Simulation summary

Formula & Symmetry & Method & Elastic modulus C$_{13}$ [GPa] & Elastic modulus C$_{33}$ [GPa] & Elastic modulus C$_{44}$ [GPa] & Polycrystalline Poisson's ratio ν (Hill average) \\
\hline
AlPSnS & P3m1, no. 156 & rev-vdW-DF2 & 15.45 & 29.41 & 12.85 & 0.239 \\